We ran DFT-r2SCAN on Nb2RuCu (Fm-3m) and found that its density ρ is 9.377 g/cm³, its average nearest-neighbour interatomic distance is 2.721 angstrom, its a-axis lattice constant is 6.285 angstrom and its ⟨d_NN⟩ (Nb site, 8-fold coordination) is 2.721 angstrom.

We ran DFT-HSE06 on LiVCoAl (F-43m) (-2.4% biaxial strain in the (001) plane) and found that its density ρ is 5.345 g/cm³, its average nearest-neighbour interatomic distance is 2.440 angstrom, its shortest bond length from Co to its first coordination sphere is 2.440 angstrom, its maximum first-shell Co–neighbour separation r_max is 2.440 angstrom and its strain along the (001) plane normal is 1.912 %.

When Ca₄RuIrRh₂N₄ (Fmmm, #69) is calculated with DFT-r2SCAN, the density ρ is 6.259 g/cm³, the average nearest-neighbour interatomic distance is 2.090 angstrom, the a-axis lattice constant is 7.515 angstrom, the b-axis lattice constant is 7.526 angstrom, the c lattice constant is 13.43 angstrom and the mean separation ⟨d⟩ between iridium and its 2 closest neighbors is 1.896 angstrom.

We ran DFT-PBEsol on In₂GeBi₂ (C2/m, #12) and found that its density ρ is 8.967 g/cm³, its average nearest-neighbour interatomic distance is 3.029 angstrom, its a-axis lattice constant is 9.274 angstrom, its b-axis lattice constant is 5.417 angstrom, its c lattice constant is 11.21 angstrom and its conventional unit-cell parameter β is 108.7 °.